half-Heusler LiZnAs (F-43m); PET-OMAD-S+D3(BJ) (machine-learned potential); volume per atom 16.1 A^3/atom
Mo1 Ti1 (Cmmm, no. 65), (010) facet, film 6.9 angstroms in thickness; r2SCAN meta-GGA; mean nearest-neighbour (NN) spacing 2.666 Å; film thickness measured between the outermost atomic centers 4.665 Å; minimum interatomic distance 2.664 Å
ordered MgSn₀.₅Si₀.₅N₂ (I4̄, no. 82); DFT (PBE); formation energy per atom -0.72 eV per atom
CuAu-ordered In₀.₅Ga₀.₅Sb; MACE-MPA-0+D3(BJ) (machine-learned potential); volume per atom 31.6 A^3/atom
Mg4TeSe3 (R3m), As substituting for Se (site 1 of 3), under -3% of biaxial strain in the (0001) plane (on the ordered crystal's own axes), 1 in 12; r2SCAN meta-GGA (remark: doubtful: the moment doesn't fit the electron count, so bands are partly filled on this k-mesh); total spin moment per cell 0.556 Bohr magnetons; largest local spin magnetic moment μ_spin 0.156 Bohr magnetons
O5 Ta1 V1 (P2₁/m, no. 11); DFT (PBE); theoretical E_g 1.57 eV
ordered PbZr₀.₅Ti₀.₅O₃ (I4mm, no. 107), N_{O} defect (site 1 of 3), dopant: N, 8.33%; DFT (PBE); total spin moment per cell 1 Bohr magnetons; largest local spin magnetic moment μ_spin 0.495 Bohr magnetons
ordered Mg₀.₅Zn₀.₅O (Pmc2₁, no. 26), (010) facet, film 16.8 angstroms in thickness; optB86b-vdW; EA 3.62 eV
HfZrCN (P3m1); SevenNet-l3i5 (machine-learned potential); volume per atom 12.6 A^3/atom
Nb1 S8 W3 (Pmm2, no. 25), neutral V_{S} defect (site 1 of 4), vs. pure elements, 24 atoms/cell; SevenNet-0 (machine-learned potential) (remark: doubtful: it includes the strain energy of another functional's geometry); defect formation energy 3.01 eV
Co3 Fe3 Ge3 Li1 Si1 (R3m, no. 160); DFT (PBE); formation energy per atom -0.25 eV per atom
Al3InGa2P3As3 (Cm), S substituting for P (site 1 of 2), 1 in 9; PET-OMAD-S+D3(BJ) (machine-learned potential); ΔE_sub -0.74 eV
Cs4 I8 In1 Tl3 (P3̄m1, no. 164); DFT (PBEsol) (remark: doubtful: it includes the strain energy of another functional's geometry); formation energy referenced to the P3̄m1 phases of CsTlI₂ and CsInI₂ 0.063 meV/atom
zinc metastannate (ZnSnO₃) (C2/m, no. 12); DFT (PBE); lattice parameter a 13.04 Å; lattice parameter b 3.276 Å; c-axis lattice parameter 6.174 Å; calculated density 6.027 g/cc; mean nearest-neighbour (NN) spacing 1.988 Å; conventional-cell β 104.2 degrees
CdCl2-type cobalt chloride, nanosheet, 4L; PBE+U; EA 4.52 eV
Ag1 Al1 (P6̄m2, no. 187); DFT (PBE); density of states within about 0.4 eV of the Fermi energy 0.267 states/eV per atom
rocksalt niobium carbide, (110) facet, film 6.3 angstroms in thickness; DFT (PBEsol); WF 4.04 eV; vs measured: NbC (Fm-3m): work function = 3.8 eV
Cd3 S2 Se1 (Imm2, no. 44), (010) facet, film 12.6 angstroms in thickness; DFT (PBEsol); EA 4.56 eV
orthorhombic SrCuO₂, P_{O} defect (3-fold site), dopant: P, 25%; DFT (PBE); lattice parameter a 3.611 Å; lattice parameter b 19.79 Å; c-axis lattice parameter 3.748 Å; average bond length at the dopant site (3 nearest neighbors) 2.211 Å; relative change in volume per atom 13.10 %
ordered Ga₀.₂₅Al₀.₇₅, thin film exposing the (100) face, ≈13-Å-thick layer, film plane {211} in the underlying cubic frame, outermost Ga exchanged for Si; DFT (PBE); WF 4.40 eV
Cd1 Mg2 O6 Zn3 (P3m1, no. 156); r2SCAN meta-GGA; C13 107.5 GPa; C33 319.3 GPa; C44 68.33 GPa
tantalum (Ta) (Im3̄m, no. 229), (110) facet, film 13.9 angstroms in thickness; DFT (PBEsol); density of states within about 0.2 eV of the Fermi energy 1.238 states/eV per atom
ordered TiSi₀.₅Ge₀.₅ (C2/m, no. 12), (010) facet, film 7.3 angstroms in thickness; r2SCAN meta-GGA; density of states within about 0.2 eV of the Fermi energy 0.678 states/eV per atom
ordered Cs₀.₇₅Rb₀.₂₅F (Pm3̄m, no. 221), neutral V_{F} defect (next to 6 Cs), supercell of 32 atoms; r2SCAN meta-GGA; average outward movement of the atoms coordinating the defect site 0.081 Å; largest displacement of a host atom 0.081 Å
Al2 Ga1 N3 (P3m1, no. 156), P_{N} defect (site 5 of 6), substituted fraction x = 1/24; SevenNet-l3i5 (machine-learned potential); ΔE_sub 3.32 eV
ordered GeS₀.₅Se₀.₅ (Pmc2₁, no. 26), nanosheet, 4L; HSE06@PBE (remark: doubtful); EA 3.24 eV
ZrSiO4 (I41/amd), (110) surface, 9.3 Å film; DFT (PBE) (remark: doubtful: it includes the strain energy of another functional's geometry); surface energy per unit area 1.04 J/m^2
Hf3 S2 Se2 Te2, neutral V_{Te} defect in a sheet, supercell of 27 atoms; DFT (PBE); density of states within about 0.4 eV of the Fermi energy 0.306 states/eV per atom
vanadium monoboride (VB) (Fm3̄m, no. 225), (110) facet, film 10.6 angstroms in thickness; DFT (PBE); density of states within about 0.2 eV of the Fermi energy 0.700 states/eV per atom
molybdenum tetraboride (MoB₄) (Immm, no. 71), (110) facet, film 5.1 angstroms in thickness; DFT-LDA; density of states within about 0.2 eV of the Fermi energy 0.398 states/eV per atom
Re1 S1 Te1 (F4̄3m, no. 216), (001) facet, film 10.2 angstroms in thickness; DFT (PBE); mean nearest-neighbour (NN) spacing 2.472 Å; film thickness measured between the outermost atomic centers 8.262 Å; minimum interatomic distance 2.287 Å
CrSiTe3 (R-3), neutral C interstitial, 30-atom cell, from the pure elements; rev-vdW-DF2; defect formation energy 2.55 eV